Calculated properties

| Formula | Symmetry | Theory | Average volume per atom [Å^3/atom] |
|---|---|---|---|
| Sc5Si6 | Cmmm | r2SCAN+rVV10 | 17.6 |
| GaCdSbTe | R3m | r²SCAN | 31.9 |